DFT results

Task: estimate the PET-OMat-S (machine-learned potential) result for IrCu11 in C2/m.
Answer: K0 155 GPa

Task: estimate the HSEsol result for ZrRhAl5 in P4/mmm, No. 123 (-2.4% (100) biaxial strain).
Answer: computed Eg 0.00 eV

Task: estimate the rSCAN result for Co3Pt2PdNi2 in Pmmm, No. 47.
Answer: net spin moment 1.10 μB per atom

Task: estimate the DFT-PBEsol result for InTaNi2 in P4/mmm, No. 123.
Answer: θD^el 284.5 K